DFT results

formula, space group, theory, average DOS within approximately ±0.2 eV of the Fermi level [states/eV per atom]
Al2CuIrRu2, P4/mmm, r2SCAN meta-GGA, 0.951